First-principles data

Formula	Case	Theory	Remark	Harmonic frequency [cm-1]
clean (2 × 1) Si(001) surface	band of the antisymmetric Si-Cl stretch of Cl bonded to Si (one mode per cell) at the reacting site after the step SiH2Cl2(g) → SiHCl2* + H* (at the two atoms of one dimer (bare Si and bare Ge)), in-plane cell area of 2.4 nm²	rev-vdW-DF2	the product may have lower forms	543